DFT results

## cinnabar CdTe (space group P3121), +1.5% shear strain between [11-20] and [1-100]
DFT (LDA) results
calculated lowest direct band-gap energy E$_{dir}$: 0.752 eV
experimental value: unstrained CdTe (β, F-43m): band gap 1.44 eV (300 K)

## InGa$_{2}$TeSe$_{2}$ (space group P3m1, no. 156), +2% (0001) biaxial strain, out-of-plane dimension fixed
PET-OMAD-S+D3(BJ) (machine-learned potential) results
E(ε) − E(0): 6.500 meV/atom
mean in-plane stress σ$_{∥}$ (positive = tensile): 1.904 GPa

## TeO$_{3}$ (space group P6$_{3}$22, no. 182)
TASK results
strong-absorption onset (α = 10 μm⁻¹): 3.744 eV
R(589 nm): 13.22 %
optical constant n at 589 nm: 2.128
extinction coefficient κ (λ = 589 nm): 0.158
optical constant n at 193 nm: 2.057
extinction coefficient κ (λ = 193 nm): 0.423

## GeSnSTe (space group R3m, no. 160)
SevenNet-l3i5 (machine-learned potential) results
G$_{H}$: 13.94 GPa
Young's modulus (Voigt–Reuss–Hill average): 36.41 GPa
second-order elastic constant C$_{11}$: 66.38 GPa
second-order elastic constant C$_{12}$: 24.27 GPa
second-order elastic constant C$_{13}$: 22.71 GPa
second-order elastic constant C$_{33}$: 30.96 GPa

## CePtIn$_{2}$ (space group Cmcm, no. 63)
MS0 results
spin polarization ratio near the Fermi energy: 27.40 %
largest on-site spin moment: 0.889 μB

## AgCuIn$_{4}$ (space group C2/m, no. 12)
r2SCAN+SOC results
electronic density of states near the Fermi level (within about 0.2 eV): 0.355 states/eV per atom

## MnSnS$_{3}$ (space group P2$_{1}$/m, no. 11), ferromagnetic
rev-vdW-DF2 results
electronic density of states near the Fermi level (within about 0.2 eV): 0.356 states/eV per atom
spin polarization ratio near the Fermi energy: -18.62 %
largest on-site spin moment: 3.682 μB

## bcc Ag
DFT-PBEsol results
density ρ: 10.69 g cm⁻³
⟨d$_{NN}$⟩: 2.792 Å
unit-cell edge length a: 3.224 Å
mean Ag-site bond distance (CN = 8): 2.792 Å
experimental value: Ag (phase not stated): density 10.5 g/cm³ (293 K, cubic)

## Sc2FeRu3C2P2 (space group Cm), +1.6% biaxial strain in the (100) plane
DFT-PBEsol results
V/N: 13 Å³/atom

## Sr$_{4}$CaHg (space group P4/mmm, no. 123)
PET-OMAD-S (machine-learned potential) results
bulk modulus B: 16 GPa

## MgY$_{2}$Se$_{4}$ (space group I$\bar{4}$, no. 82), lattice fixed to that of MgIn$_{2}$Se$_{4}$
DFT-HSE06 results
calculated bandgap energy: 3.1 eV

## Ta4CrW3N4 (space group I4mm)
DFT-HSE06 results
V/N: 12 Å³/atom